Calculated properties

DFT-LDA run on half-Heusler NbIrGe finished: heat of formation = -0.58 eV atom⁻¹